Calculated properties

compound	symmetry	method	bulk resistivity at room temperature [μΩ cm]	experimental value
Sc3Mg4Al	Immm	r2SCAN	28.0	-
NiCu3	C2/m	r2SCAN	2.8	Cu0.75Ni0.25 (alloy, Fm-3m): resistivity 30.6 μΩ cm (polycrystal, 293 K, annealed, nominal composition)
Zr8RhPd3	P4/mmm	r2SCAN	33.0	-
YRh2Si	P63/mmc	r2SCAN	36.0	-
CaLaSn2	Amm2	r2SCAN	88.0	-
YNi2Ge2	I4/mmm	r2SCAN	22.0	-
Hf3In	Pm-3m	r2SCAN	35.0	-
ScRhGa5	P4/mmm	r2SCAN	17.0	-
L11 PtCu	R-3m	PBEsol + SOC	4.2	-
SrSnP	P4/nmm	PBEsol + SOC	36.0	-
SrPd2SnSi	P4/nmm	PBEsol + SOC	30.0	-
Rh3Pb2Se2	R-3m	r2SCAN	87.0	-